Calculated properties

r²SCAN with HSE06 band edges gives barium on the nickel site in hexagonal perovskite BaNiO3 (in the growth regime where the defect forms most readily) a formation energy E_f of the defect with charge +2 for a Fermi level at the top of the valence band of 3.53 eV, a formation energy E_f of the defect with charge 0 for a Fermi level at the top of the valence band of 6.35 eV, a formation energy E_f of the defect with charge -1 for a Fermi level at the top of the valence band of 8.29 eV and a formation energy E_f of the defect with charge -2 for a Fermi level at the top of the valence band of 10.89 eV.
r²SCAN predicts that SrZnPu2N4 (strontium zinc plutonium nitride) (space group Cmcm) has an enthalpy of formation of -1.17 eV/atom.
r²SCAN with HSE06 band edges predicts that barium on the zirconium site in BaZr4(PO4)6 (space group R-3) (growth environment most conducive to this defect, lattice site 6c (0, 0, 0.15)) (remark: further charges may be stable) has a defect formation energy at mid-gap of 1.89 eV.
r²SCAN gives Ba2BiAlS5 (space group Cmc21) (remark: signs depend on the cell's orientation) a second-order NLO tensor element d31 of 0.62 pm/V.